Calculated properties

compound, system, method, remark, "average formation energy per adsorbate at a coverage of 9.7 nm⁻², relative to bulk Al and gas-phase CH4 and H2 [eV]", "average formation energy per adsorbate at a coverage of 10.8 nm⁻², relative to bulk Al and gas-phase CH4 and H2 [eV]"
Al(CH3) on Ru(10-11), in-plane cell area 0.93 nm², r2SCAN+rVV10//rev-vdW-DF2, not checked against measurements, -1.30, -1.10